Computed values

We ran GGA-PBEsol on HfZrVN₃ (P3m1) (remark: not the ground state; doubtful) and found that its DOS within ~0.2 eV of EF is 0.501 states/eV per atom, its arithmetic mean of the Voigt and Reuss shear moduli is 162.8 GPa, its VRH Young's modulus is 409.6 GPa, its elastic modulus C11 is 476.8 GPa, its elastic modulus C12 is 154.0 GPa and its elastic modulus C13 is 207.0 GPa.

We ran PET-OMat-S+D3(BJ) (machine-learned potential) on Sr₂HgO₃ (R-3m) and found that its average volume per atom is 19 Å³ per atom.